[PBEsol] Pd3Au4 intermetallic [#71]: formation enthalpy = -0.09 eV atom⁻¹
[PET-OMat-S (machine-learned potential)] NiAl8MoTiTa [#156]: formation enthalpy = -0.27 eV atom⁻¹
[r2SCAN] ZrTa5C6 (zirconium tantalum carbide) [#65]: formation enthalpy = -0.78 eV atom⁻¹
[SCAN] SnAg12GeS2O16 [#119] (remark: doubtful: it includes the strain energy of another functional's geometry): formation enthalpy = -0.85 eV atom⁻¹
[MACE-MPA-0 (machine-learned potential)] RuSn5Pb3 [P-62m]: formation enthalpy = 0.02 eV atom⁻¹
[MACE-MPA-0 (machine-learned potential)] MoPd7Rh intermetallic [#42]: formation enthalpy = -0.08 eV atom⁻¹
[LDA] NbP2 (niobium phosphide) [#12] (remark: doubtful: it includes the strain energy of another functional's geometry): formation enthalpy = -0.80 eV atom⁻¹
[MACE-MPA-0 (machine-learned potential)] AlTiBr2Cl4 [#2]: formation enthalpy = -1.43 eV atom⁻¹
[PBEsol] La4AgIn [P4/mmm]: formation enthalpy = -0.23 eV atom⁻¹
[r2SCAN+D3(BJ)+SOC] Ti2Ge (titanium germanide) [#194]: formation enthalpy = -0.66 eV atom⁻¹
[r2SCAN] VW2Pd12 intermetallic [#87]: formation enthalpy = -0.12 eV atom⁻¹
[rev-vdW-DF2] Sn3Hf2S9Se [#8]: formation enthalpy = -0.95 eV atom⁻¹
[r2SCAN] Co4CuSe8 (cobalt copper selenide) [#216]: formation enthalpy = -0.33 eV atom⁻¹
[LDA] Ti3Si4C7 [#160] (remark: doubtful: it includes the strain energy of another functional's geometry): formation enthalpy = -0.11 eV atom⁻¹
[HSE06] Y2Ni2O5 (yttrium nickel oxide) [#84]: formation enthalpy = -2.60 eV atom⁻¹
[BEEF-vdW] Al2AsSb [#166] (remark: doubtful: it includes the strain energy of another functional's geometry): formation enthalpy = -0.03 eV atom⁻¹